Calculated properties

crystal & symmetry & functional & remark & result \\
\hline
intermetallic Ti2Co3Ni2Al3 & P4mm & r2SCAN & - & mean atomic volume 12.3 Å³/atom \\
Ba2SrIn3Sn3H3 & R3 & HSE06 & - & calculated band gap E_g 0.86 eV \\
CrPSiO & Pmc21 & PBEsol+DMFT & not the ground state & largest screened d-shell local moment in the paramagnetic phase 4.659 Bohr magnetons; largest instantaneous d-electron local moment 4.698 Bohr magnetons \\
LiSb3O8 & P21/c & HSE06 & - & CBM effective mass 0.32 m_e \\